First-principles data

Q: What does PBEsol on HSE06 geometries give for a defect pair of Sc at the Hf position and W at the Hf position in monoclinic hafnium oxide (charge -1, spin 1, about C1 symmetry, nucleus: Sc with 7 O at 2.07 to 2.35 Å, part of the defect, 3.25 Å from the atom with the most spin) (remark: not checked against measurements)?
A: The nuclear quadrupole coupling constant of ⁴⁵Sc is -9.73 MHz.

Q: What does r²SCAN+rVV10 give for the band of the O-H stretch of weakly hydrogen-bonded OH bonded to Si (2 modes per cell) at the reacting site before the step O-HfCl3* + N2H4 → O-HfCl2(NHNH2)* + HCl (earlier: HfCl4 binds at O-H and loses Cl as HCl) on alpha-cristobalite SiO2 (101) surface carrying 4.9 × 10¹⁴ single silanols/cm² (lateral cell size 1.6 nm²) (remark: such values missed their lab check in r2SCAN+rVV10)?
A: The mean harmonic wavenumber weighted by IR intensity is 3780 cm⁻¹ and the harmonic band position after H → D exchange is 2754 cm⁻¹.